First-principles data

Compound	Case	Theory	Remark	E<sub>B</sub>(W 4f7/2) (E<sub>F</sub> = 0, calibrated to one experimental line) [eV]	W 4f7/2 CLS relative to the substrate component [eV]	W 4f7/2 BE shift from the substrate line (initial-state part only) [eV]	W 4f7/2 XPS shift due to final-state effects, measured from the substrate's own peak [eV]
bare W(110)	surface W atom (bonded to 10 W, and to N and Si of the adsorbate; 0.1 Å above the adsorbate-free surface's top heavy atom) beside reacted SiH3(NiPr2) (split into C6H16NSi (on W) and H (on W)), coverage 0.88 per nm²	r2SCAN ΔSCF on r2SCAN+rVV10 geometries	its lab check passed, but had no case like this; other products may be lower	31.28	-0.11	0.07	-0.18